Calculated properties

When TiSb4 (Cmmm) is calculated with HSE06, the calculated bandgap energy is 0.00 eV.
When the Bi1 Cs1 Rb1 Tl1(010) surface (Imm2) (15.7 Å thin film) is calculated with PET-OMat-S (machine-learned potential), the specific surface energy is 0.14 J m⁻².
When the TiNiGe half-Heusler(110) surface (9.9 Å thin film) is calculated with MACE-MPA-0 (machine-learned potential), the specific surface energy is 1.82 J m⁻².
We ran PET-MAD-S 1.6 (machine-learned potential) on In3 Ir2 Rh1 Ti3 (P-62m) and found that its Voigt–Reuss–Hill shear modulus is 47.18 GPa, its Young's modulus E in the Hill approximation is 128.0 GPa, its elastic constant C11 is 234.5 GPa, its elastic constant C12 is 178.9 GPa, its elastic constant C13 is 85.20 GPa and its elastic constant C33 is 201.2 GPa.
We ran HSE06 on F8 Mg1 Y2 (C2/m) and found that its heat of formation is -4.14 eV atom⁻¹.
When a neutral Al vacancy (site 2 of 2) in VCu5Al2 (Pmmm) (32-atom cell, from the pure elements) is calculated with r²SCAN+rVV10 (remark: doubtful: it includes the strain energy of another functional's geometry), the E_form is 2.59 eV.
When a neutral Ge monovacancy (V_{Ge}) (site 2 of 2) in Co7 Ge2 Pd1 Si2 (Pm) (24-atom host supercell) is calculated with PBEsol, the electronic density of states near the Fermi level (within about 0.4 eV) is 1.093 states/eV per atom, the electron spin polarization in an energy window around E_F is -30.92 %, the net spin magnetisation per cell is 8.685 μ_B and the largest atomic spin magnetic moment is 0.928 μ_B.
When neutral Al on the Ni site (Al_{Ni}) in Al5 Co1 Ni2 Ru2 (P4/mmm) (40-atom host supercell) is calculated with optPBE-vdW (remark: doubtful), the net spin magnetisation per cell is 1.753 μ_B.
When the Ir1 Si2 Y2(010) surface (C2/m) (8.3 Å thin film) is calculated with HISS (remark: doubtful: it includes the strain energy of another functional's geometry), the specific surface energy is 1.84 J m⁻².
When Bi incorporated on the As sublattice (Bi_{As}) (site 1 of 2) in As4 La5 S1 (Fmmm) (site fraction 1/12) is calculated with GAM, the substitution energy is 1.47 eV.
When the (010) surface of Hf2S3 (C2/m) (10.6 Å film) is calculated with PBEsol, the specific surface energy is 0.80 J m⁻².
When Pb incorporated on the As sublattice (Pb_{As}) in As1 Au1 Bi2 (R3m) (site fraction 1/7) is calculated with SCAN, the electronic density of states near the Fermi level (within about 0.4 eV) is 0.442 states/eV per atom.
We ran LDA on Ga3AlB4N8 (Pm) and found that its calculated widest band gap in the vicinity of the Fermi level is 0.414 eV and its calculated energy gap between occupied and unoccupied states is 0.414 eV.
We ran r2SCAN on S3 Sc2 Zr1 (P6_3/mmc) and found that its electronic density of states near the Fermi level (within about 0.4 eV) is 0.441 states/eV per atom.
We ran rVV10 on Br6 Fe1 Zr1 (C2/m) and found that its a-axis length is 6.603 Å, its b-axis lattice constant is 11.44 Å and its unit-cell edge length c is 6.233 Å.
When the Al4 Fe5 W1(110) surface (P4/mmm) (8.1 Å thin film) is calculated with HSE06, the vacuum work function is 4.59 eV.
We ran r2SCAN on a neutral Sb monovacancy (V_{Sb}) (site 1 of 2) in Sb3 Sn4 Te1 (Cmmm) (32-atom host supercell) and found that its electronic density of states near the Fermi level (within about 0.4 eV) is 0.447 states/eV per atom.
When a two-dimensional crystal of Bi1 F1 Se2 Sr1 (P4/nmm) (1 monolayer) is calculated with r²SCAN+D4, the electron affinity is 4.36 eV.
We ran rev-vdW-DF2 on the Cd4 S5 Sn1(001) surface (I4/mmm) (13.6 Å thin film) and found that its electronic density of states near the Fermi level (within about 0.2 eV) is 0.130 states/eV per atom.
When Ca2Ti2S3O3 (Fmm2) is calculated with MACE-MPA-0 (machine-learned potential), the heat of formation is -2.40 eV atom⁻¹.
We ran MACE-MPA-0 (machine-learned potential) on a neutral Ca monovacancy (V_{Ca}) in Ca1 In2 La1 Ni4 (Pmm2) (32-atom host supercell, chemical potentials taken from the elemental phases) and found that its E_form is 2.25 eV.
When La incorporated on the Sc sublattice (La_{Sc}) (next to 6 C) in Al2 C1 N1 O1 Sc1 (R-3m) (site fraction 1/6) is calculated with r2SCAN (remark: doubtful), the substitution energy is 3.57 eV.
We ran r2SCAN on Ag1 Al2 Co1 Cu1 (Cmcm) and found that its net spin moment is 0.38 μB per atom.
We ran PBEsol on the As2 Ga4 In1 Sb3(100) surface (I-4m2) (6.4 Å thin film) and found that its calculated bandgap energy is 0.00 eV.
When the (100) surface of RuRh2Pt (I4/mmm) (3.8 Å film) is calculated with r²SCAN+SOC, the vacuum work function is 5.30 eV.
When La1 Mg5 Sr4 (P4/mmm) is calculated with PET-OMat-S (machine-learned potential), the bulk elastic modulus is 21 GPa.
When N substituting for S in Be2STe (I-42d) (1 in 8) is calculated with r2SCAN, the a-axis length is 5.236 Å, the unit-cell edge length c is 10.29 Å, the mean dopant–neighbour distance over the 4 closest atoms is 1.675 Å and the atomic volume change ΔΩ/Ω_0 is -3.335 %.
We ran PET-OMAD-S (machine-learned potential) on Ca incorporated on the Mg sublattice (Ca_{Mg}) in C1 Mg1 Sc2 Sn1 (P2/m) (site fraction 1/6) and found that its substitution energy is 0.04 eV.
When the Ba1 Ge2 Ru2(010) surface (Fddd) (7.9 Å thin film) is calculated with r²SCAN+SOC (remark: doubtful: it includes the strain energy of another functional's geometry), the specific surface energy is 1.56 J m⁻².
We ran PET-MAD-S 1.6 (machine-learned potential) on Si incorporated on the Sn sublattice (Si_{Sn}) in Ge11 Sn1 (R3) (site fraction 1/4) and found that its substitution energy is -0.13 eV.
We ran HSEsol on the Mo1 Pd1 Ta2(110) surface (P4/mmm) (4.6 Å thin film) and found that its vacuum work function is 4.38 eV.
When Ba3 Ge1 O9 Si2 (R-3m) is calculated with r2SCAN, the heat of formation is -2.80 eV atom⁻¹.